Computed values

r²SCAN+rVV10 predicts that initially bare anatase TiO2(101), after replacing 2.6 O per nm² by 2 F each (1.16 nm² cell) has a highest occupied energy level of the slab with respect to vacuum of -8.77 eV and an E_CBM − E_vac of the slab of -6.02 eV.
r²SCAN+rVV10//rev-vdW-DF2 predicts that the reaction Al(acac)(CH3)* → Al(CH3)* + acac* on Ni(111) (acac: acetylacetonate) (remark: the same calculation in rev-vdW-DF2 missed its lab check) has a forward activation barrier from the adsorbed reactant of 0.92 eV.
DFT (PBEsol) predicts that a single Co adatom on Ru(0001) with Co in a quarter of its top layer (remark: the added element's arrangement is assumed) has a d_min(adatom–Co) at the lowest-energy adsorption site of 2.21 Å, a h_ad at the global-minimum site (zero at the clean surface's outermost atom) of 1.55 Å, a Bader charge q in the most favorable site of 0.10 e and an adatom local spin magnetic moment, magnitude, by Hirshfeld analysis at the energetically most favorable site of 1.90 Bohr magnetons.
LDA on r²SCAN geometries predicts that the (6,2) 2SSF on (0001) in SiC in P6_3mc (polytype 4H, Zhdanov indices towards the silicon face, free hole carrier density 10×10²⁰ cm^-3) (remark: not checked against measurements) has a planar fault energy of 24.2 mJ/m².
r²SCAN+rVV10//rev-vdW-DF2 gives α-WB (remark: not checked against measurements) a temperature-dependent free energy of formation evaluated at 200 °C in the harmonic approximation of -0.407 eV atom⁻¹, a temperature-dependent free energy of formation evaluated at 300 °C in the harmonic approximation of -0.409 eV atom⁻¹ and a temperature-dependent free energy of formation evaluated at 400 °C in the harmonic approximation of -0.411 eV atom⁻¹.
RPA@PBEsol//r²SCAN+rVV10 predicts that HF adsorbed on aminated monoclinic HfO2(001), with 3.8 bridging NH2 and 3.8 bridging OH per nm² (intact molecule, surface coverage 0.95 nm^-2) (remark: not checked against measurements; the surface is metastable, as it has a lower form; at best metastable, as a reacted form is lower in r2SCAN+rVV10) has an adsorption energy, negative when adsorption is favourable of -0.28 eV.
r2SCAN meta-GGA gives the Nb–vacancy pair (V_Cu–Nb_Cu) in Cu (in the most stable geometry along its diffusion pathway) (remark: a rival form or path lies close; the same calculation in PBEsol missed its lab check) a P_min, lowest principal value of the elastic dipole tensor P_ij (P > 0 for expansion) of 0.0 eV, an intermediate principal elastic dipole component (sign convention: positive = expansive) of 3.8 eV and a largest eigenvalue of the defect force-dipole tensor (positive when the defect expands the lattice) of 4.9 eV.
transition-state theory on r²SCAN+rVV10 predicts that methoxo(methyl)bis(methylcyclopentadienyl)hafnium adsorbed on a full inhibitor layer of bis(dimethylamino)dimethylsilane (bound by SiMe2(NMe2)2 → SiC4H12N* + C2H6N*; 1.3 per nm²) on clean W(110) (lateral cell area 1.48 nm², under 10 Pa of gas) (remark: not checked against measurements; with estimated vibrations) has a log10 of the fractional coverage of physisorbed or chemisorbed intact molecules in equilibrium with the gas at 250 °C, not counting reactions of -8.1.